Calculated properties

compound & system & theory & remark & result \\
\hline
amorphous SiO$_2$ with a surface OH density of 4.1 nm⁻² & etch step (*O)3SiF + ClF3(g) → (*O)2SiF2 + *OClF2 (ClF3 breaking the Si-O back bond), 1.45 nm² slab cell, reaction at the Si with starting bonds of 1.59 Å to F and 1.60, 1.61 and 1.63 Å to O, of which the 1.63 Å one is cleaved & HSE06-D3(BJ)//r2SCAN+rVV10 & not checked against measurements; one patch of a glass that a learned potential made; one site of one small amorphous model; the reference surface relaxed to a lower form; the surface is metastable, as it has a lower form & E(product) − E(separated reactants) at the best site found -2.12 eV \\
the reaction Zr(N(CH3)2)* + H* → Zr* + HN(CH3)2* on Al-terminated D023-ZrAl3(110) & - & RPBE//rev-vdW-DF2 & this method puts whole depositions too far uphill & energy change of the surface reaction, each species adsorbed on its own 0.72 eV \\
amorphous CaMgSi2O6 & reaction Mg-O + HF → Mg-F + H-O of one molecule with one Mg-O bond, at one 1.97 Å bond picked as typical, with the attacked Mg bonded to 4 O, and the leaving O to 1 Si and 2 Mg at angles of 112° and 125° to the bond & rev-vdW-DF2 on r2SCAN+rVV10 geometries & the same calculation in r2SCAN+rVV10 missed its lab check on reaction energies; a learned potential made the glass; other bonds change too; the search is unsure in glasses with a metal; the molecule falls apart with no barrier; the attacked bond doesn't fully break & energy change on reaction, starting from the free gas and the gas-free glass (negative when favoured) -0.15 eV \\
reaction NH$_3$* + I* → NH$_2$* + HI* on Sc/Si-terminated ScSi(010) (axes c < a < b) & - & r2SCAN+rVV10//rev-vdW-DF2 & not checked against measurements & energy change of the surface reaction, each species adsorbed on its own 1.84 eV \\
N$_2$* ⟶ 2 N* on Ni$_2$Al$_3$(10-11) with Al termination & - & RPBE//rev-vdW-DF2 & not checked against measurements & energy change of the surface reaction, each species adsorbed on its own -2.92 eV \\
reaction H$_2$* + I* -> HI* + H* on molybdenum/silicon-terminated tetragonal MoSi$_2$(110) & - & RPBE//rev-vdW-DF2 & not checked against measurements & energy change of the surface reaction, each species adsorbed on its own 1.34 eV \\
elementary step Hf(NH$_2$)I* → HfI* + NH$_2$* on HfN(100) with mixed Hf/N termination & - & rev-vdW-DF2 & this method puts whole depositions too far uphill & energy change of the surface reaction, each species adsorbed on its own 1.42 eV \\
splitting of surface-bound N$_2$O into surface-bound NO and one nitrogen adatom on iridium (111) precovered with methylcyclopentadienyl at an areal density of 1.9 nm⁻² & lateral cell area: 1.61 nm² & optB88-vdW//rev-vdW-DF2 & not checked against measurements & energy change of the surface reaction, each species adsorbed on its own -0.95 eV \\
dissociation of adsorbed Rh(cyclo[CH$_2$CH$_2$CHCHCH$_2$CHCHCH]) into Rh* and cyclo[CH$_2$CH$_2$CHCHCH$_2$CHCHCH]* on Rh(100) & - & optB88-vdW//rev-vdW-DF2 & this method puts whole depositions too far uphill & energy change of the surface reaction, each species adsorbed on its own -0.27 eV \\
HfAl$_2$O$_5$ glass & reaction Al-O + HCl → Al-Cl + H-O of one molecule with one Al-O bond, lowest among the bonds of this kind examined & r2SCAN on r2SCAN+rVV10 geometries & the same calculation in r2SCAN+rVV10 missed its lab check on reaction energies; a learned potential made the glass; the search is unsure in glasses with a metal; includes a lasting rearrangement of the glass & energy change on reaction, starting from the free gas and the gas-free glass (negative when favoured) -0.05 eV \\
InN (10-10) surface, otherwise clean & reaction OH* + H* → O* + H2(g) (elimination from an adsorbed fragment; the group's H leaves with the other site's H) at two bonded surface atoms (In-OH and N-H), lateral cell area of 1.61 nm² & RPBE//r2SCAN+rVV10 & not checked against measurements; the path's product lies well above the lowest; the surface rearranged as it relaxed & net reaction energy to the desorbed, separated products 4.48 eV \\
amorphous InGaZnO4 & reaction Ga-O + HBr → Ga-Br + H-O of one molecule with one Ga-O bond, at one 1.84 Å bond picked as typical, with the attacked Ga bonded to 4 O, and the leaving O to 2 Ga and 1 Zn at angles of 118° and 122° to the bond & PBE0-D3(BJ) on r2SCAN+rVV10 geometries & the same calculation in r2SCAN+rVV10 missed its lab check on reaction energies; a learned potential made the glass; other bonds change too; the search is unsure in glasses with a metal; the molecule falls apart with no barrier; the attacked bond doesn't fully break; includes a lasting rearrangement of the glass & energy change on reaction, starting from the free gas and the gas-free glass (negative when favoured) 1.62 eV \\
reaction Al(C₂H₅)₂* + RuCl₂(CO)₃* → Al(C₂H₅)₂Cl* + RuCl(CO)₃* on the Al/Ru-terminated RuAl(110) surface & - & r2SCAN+rVV10//rev-vdW-DF2 & this method puts whole depositions too far uphill; the slab's lower magnetic state isn't used & energy change of the surface reaction, each species adsorbed on its own -1.02 eV \\
surface dissociation step CH$_3$NHCH* + * → CH$_3$NHC* + H* on Co/Si-terminated CoSi$_2$(110) & - & r2SCAN+rVV10//rev-vdW-DF2 & not checked against measurements & energy change of the surface reaction, each species adsorbed on its own 0.42 eV \\
Si(100)-(2×1), with one H on each dimer atom & etch step (*Si)2(*SiH)Si• + F2(g) → (*Si)2(*SiH)SiF + F(g) (the dangling bond taking F from F2), 1.18 nm² cell & r2SCAN+rVV10 & not checked against measurements; other bonds change too & net energy change from isolated reactants to isolated products -4.16 eV; energy change on forming the adsorbed products from the separated reactants -8.20 eV; desorption energy E$_{des}$ of the volatile product 4.03 eV \\
c-[CH(O)CH$_2$CH$_2$CHCHCH$_2$CH$_2$CH]* + O* → c-[C(O)CH$_2$CH$_2$CHCHCH$_2$CH$_2$CH]* + OH* on Pt(111) & - & RPBE//rev-vdW-DF2 & not checked against measurements & energy change of the surface reaction, each species adsorbed on its own -1.05 eV \\
SiH$_2$I$_2$* → SiH$_2$I* + I* on the Ni-terminated (100) surface of δ-Ni$_2$Si (b < a < c setting) with 2.9 PF$_3$/nm² preadsorbed & lateral cell area: 1.05 nm² & r2SCAN+rVV10//rev-vdW-DF2 & not checked against measurements; the layer rearranges into a higher form than its reference, and a lower one may exist; a pose with a barely broken bond is lower; an adsorbate has partly split; an adsorbed state may be short-lived; it may split as it lands & energy change of the surface reaction, each species adsorbed on its own -0.85 eV \\
dissociation AlH(CH$_3$)$_2$* → Al(CH$_3$)$_2$* + H* on the mixed Al/Ni-terminated NiAl(110) surface precovered with 2.4 dmap per nm² & 1.64 nm² cell, dmap: 1-dimethylamino-2-propoxide & optB88-vdW//rev-vdW-DF2 & this method puts whole depositions too far uphill; the layer rearranges into a higher form than its reference, and a lower one may exist; an adsorbed state may be short-lived; the layer rearranges into a lower form than its reference; the layer has a lower arrangement that the search missed & energy change of the surface reaction, each species adsorbed on its own -0.01 eV \\
Y$_2$O$_3$ glass & reaction Y-O + H2 → Y-H + H-O of one molecule with one Y-O bond, single 2.32 Å bond picked for low TS energy, attacked Y 6-fold coordinated by O, leaving O 3-fold coordinated by Y with its other bonds at 96° and 131° to this one & PBE0-D3(BJ) on r2SCAN+rVV10 geometries & the same calculation in r2SCAN+rVV10 missed its lab check on reaction energies; a learned potential made the glass; other bonds change too; the search is unsure in glasses with a metal & energy change on reaction, starting from the free gas and the gas-free glass (negative when favoured) -0.02 eV \\
bare monoclinic ZrO2(001) & etch step *OH + *OH → *O + H2O(g) (H2O forming from OH and a neighbouring OH; once the site has reacted with 2 HF), 1.07 nm² cell & r2SCAN+rVV10 & not checked against measurements; other bonds change too; the initial surface may have a lower form; the surface is metastable, as it has a lower form & reaction energy (to the separated products, at the best site found) 2.01 eV \\
β-Si$_3$N$_4$(0001) surface with 6.0 NH$_2$/nm² and 6.0 NH/nm² & reaction N-SiH(NMe2)2* + NH2 → N-SiH(NH2)(NMe2)* + NMe2 (ligand's substitution by a radical; following N-H* + SiH(NMe2)3 → N-SiH(NMe2)2* + HNMe2; the grafted Si is bonded to one NH of the surface), lateral cell area of 1.50 nm² & HSE06-D3(BJ)//r2SCAN+rVV10 with a CCSD(T) cluster correction & not checked against measurements & E(separated products) − E(separated reactants) -0.49 eV; pre-desorption reaction energy, from separated reactants to adsorbed products -0.88 eV; energy of desorption of the gaseous product 0.40 eV \\
elementary step SiHCl$_3$* → SiHCl$_2$* + Cl* on the Ni/Si-terminated NiSi(111) surface precovered by 1.9 acac nm⁻² & 1.54 nm² cell, acac: acetylacetonate & rev-vdW-DF2 & not checked against measurements & energy change of the surface reaction, each species adsorbed on its own -1.18 eV \\
SiO$_2$ (amorphous, Si:OH = 6:1, model formula Si$_{36}$O$_{75}$H$_6$) & reaction Si-OH + HBr → Si-Br + H2O of one molecule with one Si-OH bond, lowest among the bonds of this kind examined & r2SCAN on r2SCAN+rVV10 geometries & the same calculation in r2SCAN+rVV10 missed its lab check on reaction energies; the glass is a bond-switching model & energy change on reaction (starting from the free gas and the empty glass, by-product lost to the gas phase, negative if energetically favoured) 0.30 eV \\
amorphous TiO2 & reaction Ti-O + CH3OH → Ti-OCH3 + H-O of one molecule with one Ti-O bond, at one 2.08 Å bond picked for a low transition state, with the attacked Ti bonded to 5 O, and the leaving O to 2 Ti at an angle of 143° to the bond & PBE0-D3(BJ) on r2SCAN+rVV10 geometries & the same calculation in r2SCAN+rVV10 missed its lab check on reaction energies; a learned potential made the glass; other bonds change too; the search is unsure in glasses with a metal; the attacked bond doesn't fully break & energy change on reaction, starting from the free gas and the gas-free glass (negative when favoured) -0.14 eV \\
the reaction AlCl2* → AlCl* + Cl* on Al/Cu-terminated θ-CuAl2(101) & - & rev-vdW-DF2 & this method puts whole depositions too far uphill & energy change of the surface reaction, each species adsorbed on its own -0.06 eV \\
InF$_3$ (01-12) & ligand transfer F* + HCOOH → HCOO* + HF, which hands HCOO to a top In atom (originally bonded to 6 F), A = 1.17 nm² per surface cell & ωB97M-V//r2SCAN+rVV10 & not checked against measurements; the product has a lower form & energy of reaction between the separated reactants and the separated products 0.06 eV; ΔE$_{des}$ of the gaseous product 0.41 eV \\
CH$_3$C(CH)O* → CH$_2$C(CH)O* + H* on η2-CuAl(001) (Al/Cu-terminated, axis convention b < c < a) & - & RPBE//rev-vdW-DF2 & not checked against measurements & energy change of the surface reaction, each species adsorbed on its own 0.63 eV \\
SiH$_3$CH$_3$* → CH$_3$* + SiH$_3$* on C54-TiSi$_2$(111) (Si-terminated) with 3.7 N(CH$_3$)$_2$/nm² preadsorbed & lateral cell area: 1.36 nm² & r2SCAN+rVV10//rev-vdW-DF2 & not checked against measurements & energy change of the surface reaction, each species adsorbed on its own 0.39 eV \\
fluorinated β-Ga2O3(010), with 11.6 F per nm² & ligand transfer F* + TiCl4 → Cl* + TiFCl3, which hands Cl to a top Ga atom (originally bonded to 3 F and 2 O; already with 2 Cl in place of as many F), 1.37 nm² cell & rev-vdW-DF2//r2SCAN+rVV10 & not checked against measurements; the ligand ends on another atom; the surface is metastable, as it has a lower form & reaction energy from the most strongly bound state found to the separated products 0.96 eV \\
reaction CH3OH* → CH3* + OH* on Ru(0001) precovered with 3.1 Me-amd per nm² & 1.59 nm² cell, Me-amd: N,N'-dimethylacetamidinate & optB88-vdW//rev-vdW-DF2 & not checked against measurements & energy change of the surface reaction, each species adsorbed on its own -0.56 eV \\
otherwise clean AlN(10-10) & reaction H* + H* → H2(g) (recombinative desorption) at two top atoms that face each other across a trough (Al-H and N-H), 1.23 nm² cell & HSE06-D3(BJ)//r2SCAN+rVV10 & not checked against measurements & net reaction energy to the desorbed, separated products 1.47 eV; reaction energy to the adsorbed products, before desorption 1.15 eV; energy of desorption of the gaseous product 0.31 eV \\
α-AlF3(01-12) at its fivefold site & ligand transfer F* + SiCl3(CH3) → Cl* + SiFCl2(CH3), which hands Cl to a top Al atom (originally bonded to 5 F), 1.92 nm² cell & HSE06-D3(BJ)//r2SCAN+rVV10 & not checked against measurements; the ligand ends on another atom & energy of reaction between the separated reactants and the separated products -0.17 eV; ΔE$_{des}$ of the gaseous product 0.48 eV \\